First-principles data

B1 gallium nitride, ε_biax = -3% in the (111) plane | DSH | computed minimum direct energy gap 4.857 eV [lab value: unstrained GaN (wurtzite, P63mc): band gap = 3.39 eV (298 K)]
orthorhombic NiAu2CuSn2 (space group Immm), at 4 GPa | GGA-PBEsol | computed band gap 0.00 eV
BeS (space group P42/mnm) | B1WC | computed band gap 4.21 eV [lab value: BeS (F-43m): band gap = 5.5 eV]
AgTlSe (space group Pnma) | HSE | computed minimum direct energy gap 1.248 eV